Calculated properties

| Crystal | System | Method | Remark | Result |
|---|---|---|---|---|
| oxidation of the Si–Ge bond in the SiGe cluster model SiH(GeH₃)₂-GeH₃ by HO₂⁻ in water | 3 more waters included explicitly, 1 mol dm⁻³ etchant, oxidation proceeds stepwise | ωB97M-V/C-PCM//B3LYP-D4 | this method missed its lab check; the change with temperature is unreliable; ωB97M-V's barriers for Ge and SiGe are far above those from measured etch rates | log10 of the Eyring rate constant per bond (s⁻¹) at 80 °C and 1 M etchant 3.8 |
| Ge-Ge bond oxidation by HO₂⁻ in water (Ge cluster model GeH₂(GeH₃)-GeH₃) | microsolvated by 3 additional waters, 1 mol/L etchant, concerted oxidation | ωB97M-V/C-PCM//B3LYP-D4 | this method missed its lab check; the change with temperature is unreliable; probably too high, as this functional overestimates saddles with a long O-O bond; ωB97M-V's barriers for Ge and SiGe are far above those from measured etch rates | log10 of the Eyring rate constant per bond (s⁻¹) at 80 °C and 1 M etchant -5.3 |
| oxidation of the Si–C bond in SiF₃-CH₃ (a cluster model of a low-k organosilicate dielectric) by aqueous H₂O₂ | 3 more waters included explicitly, 1 mol dm⁻³ etchant, oxidation proceeds stepwise | DLPNO-CCSD(T)/CBS//B3LYP-D4 plus ωB97M-V/SMD solvation | this method missed its lab check; the change with temperature is unreliable | log10 of the Eyring rate constant per bond (s⁻¹) at 80 °C and 1 M etchant -8.6 |
| Si-Ge bond breaking by HF₂⁻(aq) in SiGe modeled as a SiH₂(GeH₃)-GeH₃ cluster | 3 extra explicit H2O, [etchant] = 1 M, associative pathway | ωB97M-V/C-PCM//B3LYP-D4 | this method missed its lab check; the change with temperature is unreliable; rough, as its top isn't a saddle; ωB97M-V's barriers for Ge and SiGe are far above those from measured etch rates | log10 of the Eyring rate constant per bond (s⁻¹) at 80 °C and 1 M etchant -0.4 |
| Si–O bond cleavage in Si(OSiH₃)(OH)₂-OSiH₃ (a cluster model of SiO₂) by HF together with H₃O⁺ in aqueous solution | associative mechanism, 3 additional explicit waters, preformed etchant complex at 1 mol/L | DLPNO-CCSD(T)/CBS//B3LYP-D4 plus ωB97M-V/SMD solvation | this method missed its lab check; the change with temperature is unreliable | log10 of the reaction rate per bond in 1/s from the Eyring equation at 80 °C with the preassociated etchant complex at 1 M -0.5 |
| aqueous hydrolysis of the silicon model compound SiF₃-Si(SiH₃)₃ at the Si-Si bond | associative pathway in pure water, 3 extra explicit H2O | LC-ωPBE-D3(BJ)/SMD//B3LYP-D4 | this method missed its lab check; the change with temperature is unreliable | log10 k (Eyring, per bond, k in s⁻¹, 80 °C, pure water) -1.1; log10 k (Eyring, per bond, k in s⁻¹, 160 °C, pure water) -0.2 |
| the aqueous cleavage of the Si-O bond of Si(CH3)3-OSi(OH)3 (a cluster model of a silylated oxide or low-k film) by HF2⁻ | 3 further explicit waters, etchant at 1 mol/L, associative path | LC-ωPBE-D3(BJ)/SMD//B3LYP-D4 | this method missed its lab check; the change with temperature is unreliable | log10 of the Eyring rate constant per bond (s⁻¹) at 80 °C and 1 M etchant -2.8 |
| aqueous oxidation of the Si-Si bond of SiH3-SiH3 (a cluster model of silicon) by peracetic acid with HF | 1 mol dm⁻³ preassociated etchant, 3 further water molecules treated explicitly, oxidation in one elementary step | LC-ωPBE-D3(BJ)/SMD//B3LYP-D4 | this method missed its lab check; the change with temperature is unreliable | log10 of the reaction rate per bond in 1/s from the Eyring equation at 80 °C with the preassociated etchant complex at 1 M -8.5 |
| aqueous Si–N hydrolysis of the Si(NHSiH₃)(NH₂)₂-NH₂ cluster model of SiN_x with water as the attacking species | associative pathway in pure water, 3 extra explicit H2O | PBE0-D3(BJ)/SMD//B3LYP-D4 | this method missed its lab check; the change with temperature is unreliable; ωB97M-V's Si-N barriers are far below those from measured etch rates | log10 k (Eyring, per bond, k in s⁻¹, 80 °C, pure water) 0.8; log10 k (Eyring, per bond, k in s⁻¹, 160 °C, pure water) 1.5 |
| the aqueous cleavage of the Si-N bond of Si(NH2)F2-NH2 (a cluster model of silicon nitride) by HF | 3 further explicit waters, etchant at 1 mol/L, associative path | r2SCAN-D4/SMD//B3LYP-D4 | this method missed its lab check; the change with temperature is unreliable; ωB97M-V's Si-N barriers are far below those from measured etch rates | log10 of the Eyring rate constant per bond (s⁻¹) at 80 °C and 1 M etchant 4.9 |
| aqueous reaction Si(OCH₃)₂(CH₂CH₂CH₃)-OCH₃ + OH⁻ (Si–O bond scission) | 3 extra explicit H2O, [etchant] = 1 M, associative pathway | r2SCAN-D4/SMD//B3LYP-D4 | this method missed its lab check; the change with temperature is unreliable | log10 of the Eyring rate constant per bond (s⁻¹) at 80 °C and 1 M etchant -0.3 |
| Si–O bond cleavage by aqueous F⁻ in the low-k organosilicate cluster model Si(CH₃)₃-OSiH₃ | 3 extra explicit H2O, [etchant] = 1 M, associative pathway | DLPNO-CCSD(T)/CBS//B3LYP-D4 plus ωB97M-V/SMD solvation | this method missed its lab check; the change with temperature is unreliable | log10 of the Eyring rate constant per bond (s⁻¹) at 80 °C and 1 M etchant -2.6 |
| Si–H bond cleavage by aqueous HF in Si(OSiH₃)₂(SiH₃)-H (a cluster model of the native oxide on Si) | 3 extra explicit H2O, [etchant] = 1 M, associative pathway | r2SCAN-D4/SMD//B3LYP-D4 | this method missed its lab check; the change with temperature is unreliable | log10 of the Eyring rate constant per bond (s⁻¹) at 80 °C and 1 M etchant 3.1 |
| hydrolytic cleavage of the silicon–nitrogen bond of the SiCN model compound Si(CH₂SiH₃)(OH)₂-NHSiH₃ by H₃O⁺ in aqueous acid | 3 extra explicit H2O, [etchant] = 1 M, associative pathway | ωB97M-V/C-PCM//B3LYP-D4 | this method missed its lab check; the change with temperature is unreliable; ωB97M-V's Si-N barriers are far below those from measured etch rates | log10 of the Eyring rate constant per bond (s⁻¹) at 80 °C and 1 M etchant 4.5; log10 of the Eyring rate constant per bond (s⁻¹) at 160 °C and 1 M etchant 4.0 |
| aqueous oxidation of the Si-Si bond of SiH2(SiH3)-SiH3 (a cluster model of silicon) by H2O2 with H3O⁺ | 1 mol dm⁻³ preassociated etchant, 3 further water molecules treated explicitly, oxidation in one elementary step | LC-ωPBE-D3(BJ)/SMD//B3LYP-D4 | this method missed its lab check; the change with temperature is unreliable | log10 of the reaction rate per bond in 1/s from the Eyring equation at 80 °C with the preassociated etchant complex at 1 M -12.4 |
| Si–C scission (cluster: SiF₃-CH₃, model for: low-k OSG, etchant: HF, solvent: water) | 2 extra explicit H2O, [etchant] = 1 M, associative pathway | LC-ωPBE-D3(BJ)/SMD//B3LYP-D4 | this method missed its lab check; the change with temperature is unreliable | log10 of the Eyring rate constant per bond (s⁻¹) at 80 °C and 1 M etchant -10.0 |
| H₃PO₄-induced splitting of Ge(OH)₂F-OGe(OH)₃ (GeO₂ model cluster) at its Ge–O bond under aqueous conditions | 3 extra explicit H2O, [etchant] = 1 M, associative pathway | LC-ωPBE-D3(BJ)/SMD//B3LYP-D4 | this method missed its lab check; the change with temperature is unreliable | log10 of the Eyring rate constant per bond (s⁻¹) at 80 °C and 1 M etchant 5.6; log10 of the Eyring rate constant per bond (s⁻¹) at 160 °C and 1 M etchant 4.6 |
| the aqueous cleavage of the Si-C bond of Si(OSiH3)3-CH3 (a cluster model of a low-k organosilicate) by F⁻ | 3 further explicit waters, etchant at 1 mol/L, associative path | r2SCAN-D4/SMD//B3LYP-D4 | this method missed its lab check; the change with temperature is unreliable; B3LYP-D4 and ωB97M-V disagree, so the saddle may be misplaced | log10 of the Eyring rate constant per bond (s⁻¹) at 80 °C and 1 M etchant -14.8 |
| HF-assisted Ge-Si hydrolysis step in aqueous etching of SiGe (modeled by the Ge(SiH₃)(OH)₂-SiH₃ cluster) | microsolvated by 3 additional H2O, c(etchant) = 1 mol/L, direct path without an adduct | LC-ωPBE-D3(BJ)/SMD//B3LYP-D4 | this method missed its lab check; the change with temperature is unreliable; ωB97M-V's barriers for Ge and SiGe are far above those from measured etch rates | log10 of the Eyring rate constant per bond (s⁻¹) at 80 °C and 1 M etchant -14.3 |
| HBr-induced splitting of GaCl₂(H₂O)-AsH₂ (GaAs model cluster) at its Ga–As bond under aqueous conditions | microsolvated by 3 additional H2O, c(preassociated etchant) = 1 mol/L, entering ligand first adds to the metal center | ωB97M-V/C-PCM//B3LYP-D4 | this method missed its lab check; the change with temperature is unreliable; the metal has fewer neighbors than in many solids, so may react far more easily than its film; the metal may hold too few waters; ωB97M-V's barriers on metals are below measured ones | log10 of the reaction rate per bond in 1/s from the Eyring equation at 80 °C with the preassociated etchant complex at 1 M 3.1 |
| aqueous cleavage of the Si-O bond of Si(CH(CH3)2)(OH)2-OSiH3 (a cluster model of a low-k film or a silane's monolayer) by HF with H3O⁺ | associative mechanism, 3 additional explicit waters, preformed etchant complex at 1 mol/L | ωB97M-V/C-PCM//B3LYP-D4 | this method missed its lab check; the change with temperature is unreliable | log10 of the reaction rate per bond in 1/s from the Eyring equation at 80 °C with the preassociated etchant complex at 1 M 1.1 |
| rupture of the Ge–Si bond of GeH₂(SiH₃)-SiH₃ (a molecular model of SiGe) in water on attack by HO₂⁻ (whose O–O linkage stays intact) | microsolvated by 3 additional H2O, c(etchant) = 1 mol/L, direct path without an adduct | ωB97M-V/C-PCM//B3LYP-D4 | this method missed its lab check; the change with temperature is unreliable; rough, as its top isn't a saddle; ωB97M-V's barriers for Ge and SiGe are far above those from measured etch rates | log10 of the Eyring rate constant per bond (s⁻¹) at 80 °C and 1 M etchant -5.0 |
| the aqueous cleavage of the Ge-Si bond of GeH(SiH3)2-SiH3 (a cluster model of SiGe) by F⁻ | 3 further explicit waters, etchant at 1 mol/L, direct path with no adduct | r2SCAN-D4/SMD//B3LYP-D4 | this method missed its lab check; the change with temperature is unreliable; ωB97M-V's barriers for Ge and SiGe are far above those from measured etch rates | log10 of the Eyring rate constant per bond (s⁻¹) at 80 °C and 1 M etchant -15.3 |
| the aqueous cleavage of the Nb-O bond of NbO(OH)2-ONbO(OH)2 (a cluster model of Nb2O5) by OH⁻ | 3 further explicit waters, etchant at 1 mol/L, hydrolysis | PBE0-D3(BJ)/SMD//B3LYP-D4 | this method missed its lab check; the change with temperature is unreliable; the metal has fewer neighbors than in many solids, so may react far more easily than its film; the metal may hold too few waters; ωB97M-V's barriers on metals are below measured ones; forms with a further bridge, which can be much lower, were left out | log10 of the Eyring rate constant per bond (s⁻¹) at 80 °C and 1 M etchant 6.2 |
| the aqueous cleavage of the Si-O bond of Si(OSiH3)2(OH)-OSiH3 (a cluster model of SiO2) by NH2O⁻ | 3 further explicit waters, etchant at 1 mol/L, associative path | ωB97M-V/C-PCM//B3LYP-D4 | this method missed its lab check; the change with temperature is unreliable; B3LYP-D4 and ωB97M-V disagree, so the saddle may be misplaced; a lower path may exist | log10 of the Eyring rate constant per bond (s⁻¹) at 80 °C and 1 M etchant 2.0 |
| aqueous-phase H₂O₂/NH₃ oxidation of the Si–Si bond in a Si(SiH₃)(OH)₂-SiH₃ cluster representing silicon | 1 mol dm⁻³ preassociated etchant, 3 further water molecules treated explicitly, oxidation in more than one elementary step | PBE0-D3(BJ)/SMD//B3LYP-D4 | this method missed its lab check; the change with temperature is unreliable | log10 of the reaction rate per bond in 1/s from the Eyring equation at 80 °C with the preassociated etchant complex at 1 M 3.4 |
| Si-O hydrolysis in Si(NH₂)(OH)₂-OSiH₃ (SiON cluster model, aqueous, H₃PO₄-assisted) | 3 extra explicit H2O, [etchant] = 1 M, associative pathway | LC-ωPBE-D3(BJ)/SMD//B3LYP-D4 | this method missed its lab check; the change with temperature is unreliable; probably overstates the barrier, as another protonated group would leave first | log10 of the Eyring rate constant per bond (s⁻¹) at 80 °C and 1 M etchant 3.9; log10 of the Eyring rate constant per bond (s⁻¹) at 160 °C and 1 M etchant 4.7 |
| Si(GeH₃)(SiH₃)(OH)-H + OH⁻ (aqueous Si-H cleavage, SiGe cluster model) | 3 extra explicit H2O, [etchant] = 1 M, associative pathway | PBE0-D3(BJ)/SMD//B3LYP-D4 | this method missed its lab check; the change with temperature is unreliable | log10 of the Eyring rate constant per bond (s⁻¹) at 80 °C and 1 M etchant 4.8 |
| the aqueous cleavage of the B-O bond of B(OH)2-OSi(OH)3 (a cluster model of borosilicate glass) by NH2OH (by its O) | 3 further explicit waters, etchant at 1 mol/L, associative path | r2SCAN-D4/SMD//B3LYP-D4 | this method missed its lab check; the change with temperature is unreliable | log10 of the Eyring rate constant per bond (s⁻¹) at 80 °C and 1 M etchant 4.9 |
| aqueous cleavage of the Si-B bond of SiH2(OH)-BH3⁻ (a cluster model of boron-doped silicon) by F⁻ | microsolvated by 3 additional H2O, c(etchant) = 1 mol/L, direct path without an adduct | LC-ωPBE-D3(BJ)/SMD//B3LYP-D4 | this method missed its lab check; the change with temperature is unreliable; continuum solvation is poor at so high a charge | log10 of the Eyring rate constant per bond (s⁻¹) at 80 °C and 1 M etchant -12.1 |
| Si-Si bond cleavage in SiH(OH)₂-SiH₃ (a cluster model of silicon) by F⁻ in aqueous solution | 3 extra explicit H2O, [etchant] = 1 M, associative pathway | DLPNO-CCSD(T)/CBS//B3LYP-D4 plus ωB97M-V/SMD solvation | this method missed its lab check; the change with temperature is unreliable | log10 of the Eyring rate constant per bond (s⁻¹) at 80 °C and 1 M etchant 4.8 |
| aqueous cleavage of the Ga-N bond of Ga(OH)2(H2O)-NHGa(OH)2(H2O) (a cluster model of GaN) by H2O2 (keeping its O-O bond) | 3 additional explicit waters, etchant concentration 1 mol/L, via initial coordination of the entering group to the metal | PBE0-D3(BJ)/SMD//B3LYP-D4 | this method missed its lab check; the change with temperature is unreliable; the metal has fewer neighbors than in many solids, so may react far more easily than its film; the metal may hold too few waters; ωB97M-V's barriers on metals are below measured ones; forms with a further bridge, which can be much lower, were left out | log10 of the Eyring rate constant per bond (s⁻¹) at 80 °C and 1 M etchant 1.4 |